Simulation summary

LDA run on AlB2N2P [P3m1] finished: density of states within about 0.4 eV of the Fermi energy = 0.073 states/eV per atom
PBEsol run on Ni2FeMn3Ge2 [Fmmm] finished: density of states within about 0.4 eV of the Fermi energy = 0.831 states/eV per atom, spin polarization around the Fermi energy = -9.05 %, G_Hill = 80.23 GPa, Young's modulus (Voigt–Reuss–Hill average) = 209.6 GPa, highest zone-center phonon frequency of the computed cell = 316.1 cm-1, max. atomic spin moment ms = 2.483 Bohr magnetons
HSE06 run on Ca4Ir2InGaN2 [I4/mmm] finished: density of states within about 0.4 eV of the Fermi energy = 0.385 states/eV per atom, highest zone-center phonon frequency of the computed cell = 828.7 cm-1
PBEsol run on TaHfTiGe6 [P2] finished: density of states within about 0.4 eV of the Fermi energy = 0.321 states/eV per atom, G_Hill = 106.5 GPa, Young's modulus (Voigt–Reuss–Hill average) = 255.4 GPa, highest zone-center phonon frequency of the computed cell = 277.7 cm-1, excess enthalpy over a mechanical mixture of C222 TiTa2Ge6 and C222 TiHf2Ge6 = -5.210 meV per atom, Poisson's ratio νH in the Hill approximation = 0.198
HSE06 run on Ta3Ir6CuAu2 [Immm] finished: density of states within about 0.4 eV of the Fermi energy = 0.356 states/eV per atom, excess enthalpy over a mechanical mixture of I4/mmm TaIr2Cu and I4/mmm TaIr2Au = -0.361 meV per atom
r²SCAN run on ordered Nb0.5Ta0.5Ru2 [Amm2] finished: density of states within about 0.4 eV of the Fermi energy = 0.701 states/eV per atom, highest zone-center phonon frequency of the computed cell = 284.7 cm-1
r²SCAN+D3(BJ) run on Zn2AgCuTi8 [I4/mmm] finished: density of states within about 0.4 eV of the Fermi energy = 0.732 states/eV per atom, excess enthalpy over a mechanical mixture of P4/mmm Ti4AgZn and P4/mmm Ti4CuZn = 13.50 meV per atom
r²SCAN+D3(BJ)-ATM run on ZrV2N3 [R32], on the lattice of ZrNb2N3 finished: density of states within about 0.4 eV of the Fermi energy = 0.390 states/eV per atom, spin polarization around the Fermi energy = -27.64 %, max. atomic spin moment ms = 1.592 Bohr magnetons
r²SCAN run on Al4Rh2Ru4NbTi [C2/m] finished: density of states within about 0.4 eV of the Fermi energy = 0.271 states/eV per atom, highest zone-center phonon frequency of the computed cell = 348.8 cm-1, excess enthalpy over a mechanical mixture of Cmmm TiRu2RhAl2 and Cmmm NbRu2RhAl2 = -9.678 meV per atom
PBEsol run on Fe2LaCaC2 [Imma] finished: density of states within about 0.4 eV of the Fermi energy = 0.875 states/eV per atom, G_Hill = 37.42 GPa, Young's modulus (Voigt–Reuss–Hill average) = 94.63 GPa, highest zone-center phonon frequency of the computed cell = 596.9 cm-1, excess enthalpy over a mechanical mixture of P4/nmm CaFeC and P4/nmm LaFeC = 18.46 meV per atom, Poisson's ratio νH in the Hill approximation = 0.264
PBEsol run on VRhPtZn [I-4m2] (remark: doubtful: it relaxed to a cell whose proportions differ from the given one's by over 8%) finished: density of states within about 0.4 eV of the Fermi energy = 0.840 states/eV per atom, spin polarization around the Fermi energy = 19.77 %, highest zone-center phonon frequency of the computed cell = 271.1 cm-1, max. atomic spin moment ms = 0.246 Bohr magnetons
LDA run on Ti2AgAu5 [Cmmm] finished: density of states within about 0.4 eV of the Fermi energy = 0.735 states/eV per atom
LDA run on Au5Cr [Cmmm] finished: density of states within about 0.4 eV of the Fermi energy = 0.457 states/eV per atom, max. atomic spin moment ms = 3.564 Bohr magnetons
HSE06 run on Pt10RhIr [C2/m], under biaxial strain of +1.5% in the (001) plane finished: density of states within about 0.4 eV of the Fermi energy = 1.123 states/eV per atom, strain energy Es = 3.951 meV per atom, direction-averaged in-plane stress σip (positive for tension) = 2.660 GPa
optB88-vdW run on Zr3TiSe2Te6 [P2/m] finished: density of states within about 0.4 eV of the Fermi energy = 0.356 states/eV per atom
PBEsol run on AgNiO2 [P2/m] finished: density of states within about 0.4 eV of the Fermi energy = 0.474 states/eV per atom, highest zone-center phonon frequency of the computed cell = 648.9 cm-1
GAM run on PtRhV2 [P4/mmm] finished: density of states within about 0.4 eV of the Fermi energy = 0.994 states/eV per atom
HISS run on PtAl2 [I4/mcm], lattice parameters set to Al2Cu values finished: density of states within about 0.4 eV of the Fermi energy = 0.254 states/eV per atom
PBEsol run on Ga4Ta4Sc3Hf [I4mm] finished: density of states within about 0.4 eV of the Fermi energy = 0.761 states/eV per atom
rMS-RPBEl run on GeTe2 [I4/mcm] (remark: doubtful) finished: density of states within about 0.4 eV of the Fermi energy = 0.337 states/eV per atom
r²SCAN run on Ta2Nb2Fe [I4/mmm] finished: density of states within about 0.4 eV of the Fermi energy = 0.839 states/eV per atom, spin polarization around the Fermi energy = 1.45 %, max. atomic spin moment ms = 1.720 Bohr magnetons
PBEsol run on ZnAu2MgCa [F222] finished: density of states within about 0.4 eV of the Fermi energy = 0.420 states/eV per atom
TM run on ZrMoHfCN2 [Cmcm], at 4 GPa finished: density of states within about 0.4 eV of the Fermi energy = 0.532 states/eV per atom
HSE06 run on MoWTi6C4 [R3m] finished: density of states within about 0.4 eV of the Fermi energy = 0.523 states/eV per atom
AM05 run on Y6InBiC2 [Fm-3m] finished: density of states within about 0.4 eV of the Fermi energy = 0.459 states/eV per atom
HSE06 run on Ga3NiHf2 [R-3m] finished: density of states within about 0.4 eV of the Fermi energy = 0.529 states/eV per atom
LDA run on PtMo3Nb3Ta [Pmmm] finished: density of states within about 0.4 eV of the Fermi energy = 0.746 states/eV per atom
r²SCAN+rVV10 run on Cr3WSb8 [P422], -3.6% biaxial strain in the (110) plane, other dimensions held finished: density of states within about 0.4 eV of the Fermi energy = 0.472 states/eV per atom, spin polarization around the Fermi energy = 27.52 %, max. atomic spin moment ms = 3.367 Bohr magnetons, strain energy Es = 31.01 meV per atom, direction-averaged in-plane stress σip (positive for tension) = -5.460 GPa
PBEsol run on PbSi6C2Ge5 [R3m] finished: density of states within about 0.4 eV of the Fermi energy = 0.097 states/eV per atom, G_Hill = 54.03 GPa, Young's modulus (Voigt–Reuss–Hill average) = 134.2 GPa, elastic constant C11 = 158.7 GPa, elastic constant C12 = 53.84 GPa, elastic constant C13 = 39.05 GPa
r²SCAN run on Zr3C2Si [P63/mmc] finished: density of states within about 0.4 eV of the Fermi energy = 0.277 states/eV per atom
vdW-DF-cx run on Zn3RuCd2 [R-3m] finished: density of states within about 0.4 eV of the Fermi energy = 0.399 states/eV per atom
AM05 run on Al2FeMnYC [Pmmm] finished: density of states within about 0.4 eV of the Fermi energy = 0.677 states/eV per atom, spin polarization around the Fermi energy = -18.05 %, max. atomic spin moment ms = 0.362 Bohr magnetons